formula & space group & system & functional & remark & atomic volume [A^3/atom] \\
\hline
orthorhombic Ta$_3$WO$_8$ & Cmmm & - & PET-OMAD-S (machine-learned potential) & - & 12 \\
rhombohedral Bi$_2$RuFeO$_6$ & R3 & +0.8% uniaxial strain along [0001] & PBEsol & doubtful & 12 \\
orthorhombic Tl$_5$RbCl$_5$Br & Pmmm & -1.6% biaxial strain in the (001) plane & PBE & - & 35 \\
In2NAs & R3m & +1% uniaxial strain along [0001] & MACE-MPA-0 (machine-learned potential) & - & 22 \\